First-principles data

formula & system & method & remark & result \\
\hline
N vacancy with added H near the interface of Si$_3$N$_4$ on the polar faces of Al$_{0.25}$Ga$_{0.75}$N & 1.4 Å from interface 1 on the Al$_{0.25}$Ga$_{0.75}$N side, metal-face Al$_{0.25}$Ga$_{0.75}$N(0001) in contact with Si$_3$N$_4$ & HISS & one site in one model; a metastable level in HSE06; the passivant doesn't stay bonded at the defect; its depth differs with its charge; the same calculation in HSE06 missed its lab check & Fermi level position above the Al$_{0.25}$Ga$_{0.75}$N VBM where the stable charge state changes between +4 and +3 0.88 eV; Fermi level position above the Al$_{0.25}$Ga$_{0.75}$N VBM where the stable charge state changes between +3 and +2 0.63 eV \\
Ga at the Si site near the SiO$_2$-on-Al$_{0.25}$Ga$_{0.75}$N polar-face interfaces & interface 1, a-SiO$_2$ on the metal face of Al$_{0.25}$Ga$_{0.75}$N(0001), 2.3 Å into the SiO$_2$, site coordinated by 4 O & DFT-r2SCAN & one site in one model; one charge is only metastable; includes a wider rearrangement of the stack; involves a charge at which the stack's own anions bond to each other; not converged with the cell's size; the same calculation in HSE06 missed its lab check & Fermi level position above the Al$_{0.25}$Ga$_{0.75}$N VBM where the stable charge state changes between +1 and 0 -0.11 eV \\
N on O's site near the interface of Al2O3 on Al0.25Ga0.75N(0001) & 1.0 Å into the amorphous Al2O3 from interface 1, the Ga face, (0001), of Al0.25Ga0.75N against Al2O3, at a site bonded to 2 Al + 1 Ga & DFT-r2SCAN & one site in one model; one charge is only metastable; the glass itself may hold the carrier; a nearby site is lower; a lower state of another sort isn't counted; includes a wider rearrangement of the stack; not converged with the cell's size; the same calculation in HSE06 missed its lab check & Fermi level position above the Al$_{0.25}$Ga$_{0.75}$N VBM where the stable charge state changes between +4 and +3 -0.28 eV \\